First-principles data

Crystal & Space group & Case & Functional & Remark & Result & measured \\
\hline
rhombohedral ZrMnCo3Cu & R3m & - & PBEsol & - & electronic DOS in a window of about ±0.4 eV centered on the Fermi energy 1.101 states/eV per atom; degree of spin polarisation around E$_{F}$ -22.49 %; VRH shear modulus G 83.87 GPa; modulus of elasticity (Hill average) 217.5 GPa; highest phonon frequency at q = 0 for the cell used in the calculation 371.3 cm⁻¹; largest single-site spin moment (m$_{max}$) 2.375 Bohr magnetons & - \\
YScN$_{2}$ & No. 160 & - & HSE06 & - & calculated bandgap 0.9 eV & - \\
ordered Ni$_{2}$Sn$_{0.5}$Si$_{0.5}$O$_{4}$ & No. 216 & - & rigid-ion Morse (force field) & without LO-TO splitting & maximum zone-center phonon frequency (no LO-TO splitting) 917 cm⁻¹ & - \\
Zn$_{3}$PdCu$_{4}$ & No. 229 & - & r2SCAN & doubtful: the cell and its end members may not have kept one structure & ΔH$_{mix}$ relative to PdCu (Pm$\bar{3}$m) and ZnCu (Pm$\bar{3}$m) -30.04 meV atom⁻¹ & - \\
In5P4Sb & R3m & - & PET-OMat-S (machine-learned potential) & - & elastic modulus C$_{44}$ 23.35 GPa; ν$_{H}$ 0.281; Vickers hardness (empirical model) 3.937 GPa; longitudinal sound speed in the polycrystalline material 4.219 km/s; polycrystalline transverse sound velocity 2.327 km/s; elastic Debye temperature θ$_{D}$ 253.4 K & - \\
TaCu$_{2}$Al & No. 225 & - & r2SCAN & - & V/N 14 Å3/atom & - \\
MgCu$_{2}$SiS$_{3}$Se & No. 8 & - & PBEsol & - & incompressibility 80 GPa & - \\
Mn$_{2}$GeSe$_{4}$ & No. 65 & - & r2SCAN & not the ground state & ρ 5.421 g/cc; avg. NN distance r$_{NN}$ 2.606 Å; cell length a 7.714 Å; unit-cell parameter b 10.67 Å; unit-cell parameter c 3.708 Å; average distance from the Ge site to its 6 nearest neighbors 2.587 Å & Mn2GeSe4 (orthorhombic): density = 5.062 g/cm³ (X-ray density from lattice parameters) \\
BeZnS$_{2}$ & No. 122 & - & PET-OMAD-S (machine-learned potential) & - & enthalpy of formation -1.0 eV per atom & - \\
HfPtGa & No. 194 & - & r2SCAN & - & enthalpy of formation -0.9 eV per atom & - \\
Co2NiGe2 & R3m & at 4 GPa & r2SCAN & - & cell length a 3.860 Å; unit-cell parameter c 13.38 Å; ρ 9.287 g/cc; avg. NN distance r$_{NN}$ 2.341 Å; shortest bond length from Co to its first coordination sphere 2.314 Å; longest center-to-vertex distance in the Co coordination polyhedron 3.002 Å & - \\
Mg3ZnO4 & Imm2 & - & r2SCAN & - & calculated minimum direct band gap 3.416 eV & - \\
ordered InGa$_{0.5}$Al$_{0.5}$Sb$_{0.5}$As$_{2.5}$ & No. 8 & uniaxially strained by +1.5% along [001] & SevenNet-0 (machine-learned potential) & - & elastic strain energy 0.727 meV atom⁻¹; axial stress under uniaxial loading (tensile positive) 0.560 GPa & - \\
Li4RaSb2 & R-3m & - & r2SCAN & without LO-TO splitting & maximum zone-center phonon frequency (no LO-TO splitting) 357 cm⁻¹ & - \\
Ti$_{2}$N$_{2}$O & No. 139 & in the Zr$_{2}$N$_{2}$O lattice & HSE12s & - & calculated minimum direct band gap 2.329 eV & - \\
ordered PbSi$_{0.25}$Ge$_{0.75}$ & No. 25 & - & SOGGA & doubtful: it relaxed to a cell whose proportions differ from the given one's by over 8% & enthalpy of formation 0.3 eV per atom & - \\
ordered Cd$_{0.25}$Hg$_{0.75}$O & No. 6 & -2% biaxial strain parallel to (010) & BEEF-vdW & - & elastic strain energy 5.493 meV atom⁻¹; mean biaxial stress (tension positive) -2.649 GPa & - \\
BaHfN$_{2}$ & No. 129 & - & PET-OMAD-S (machine-learned potential) & - & V/N 18 Å3/atom & - \\
MgCdZn$_{4}$O$_{6}$ & No. 156 & - & PBEsol & - & elastic Debye temperature θ$_{D}$ 361.7 K & - \\
Hf$_{2}$Sn & No. 194 & - & PET-OMat-S (machine-learned potential) & - & V/N 22 Å3/atom & - \\
tetragonal SrRuO$_{3}$ & No. 140 & +0.5% biaxial strain parallel to (110) & TASK & - & net magnetization 0.4 μB/atom & unstrained SrRuO3 (orthorhombic perovskite, Pnma): saturation moment per atom = 0.28 μB \\
Al$_{5}$P$_{2}$AsN$_{2}$ & No. 119 & at 6 GPa & r2SCAN+D4 & - & V/N 15 Å3/atom & - \\
Ti$_{2}$NbFe$_{2}$Pd & No. 139 & - & PBEsol & - & incompressibility 203 GPa & - \\
ordered Ga$_{0.75}$Al$_{0.25}$P$_{0.5}$Sb$_{0.5}$ & No. 156 & - & PET-OMat-S (machine-learned potential) & - & V/N 25 Å3/atom & - \\